compound & space group & system & theory & result \\
\hline
Ge$_6$SiC & P3m1 & substitutional boron impurity at the germanium site (B$_\text{Ge}$) (site 3 of 6), substitution level 1/24 & DFT-PBEsol & lattice constant a 3.747 Å; lattice constant c 12.46 Å; mean distance from the doped site to its 4 nearest neighbours 2.091 Å; change in volume per atom -3.655 % \\
NaSn3 & Pm-3m & - & DFT-r2SCAN & lattice constant a 4.712 Å; density 6.018 g/cm³; mean distance to the nearest neighbour 3.332 Å; mean distance from Sn to its 12 nearest neighbours 3.332 Å \\
ScSnGeSbSe5 & P3m1 & - & rVV10 & lattice constant a 4.074 Å; lattice constant c 16.43 Å; density 5.296 g/cm³; mean distance to the nearest neighbour 2.818 Å; mean distance from Se to its 3 nearest neighbours 2.825 Å \\
CoAl & P$\bar{6}$m2 & substitutional platinum impurity at the cobalt site (Pt$_\text{Co}$), substitution level 1/18 & DFT-PBEsol & lattice constant a 2.720 Å; lattice constant c 3.759 Å; mean distance from the doped site to its 12 nearest neighbours 2.639 Å; change in volume per atom 1.362 % \\
ZnGaInO$_4$ & R3m & substitutional titanium impurity at the gallium site (Ti$_\text{Ga}$), substitution level 1/4 & DFT-PBE & lattice constant a 3.384 Å; lattice constant c 26.27 Å; mean distance from the doped site to its 5 nearest neighbours 1.932 Å; change in volume per atom 1.853 % \\
Si$_3$CGe$_2$ & I$\bar{4}$m2 & - & DFT-PBEsol & lattice constant a 3.621 Å; lattice constant c 15.66 Å \\
AlGa$_4$As$_5$ & Cm & substitutional tin impurity at the gallium site (Sn$_\text{Ga}$) (site 2 of 4), substitution level 1/12 & DFT-r2SCAN & lattice constant a 7.017 Å; lattice constant b 4.054 Å; lattice constant c 16.60 Å; mean distance from the doped site to its 4 nearest neighbours 2.643 Å; change in volume per atom 2.699 % \\
FeB-type TiB & - & substitutional phosphorus impurity at the boron site (P$_\text{B}$), substitution level 1/16 & DFT-PBE & lattice constant a 6.152 Å; lattice constant b 3.071 Å; lattice constant c 4.586 Å; mean distance from the doped site to its 2 nearest neighbours 2.002 Å; change in volume per atom 1.630 % \\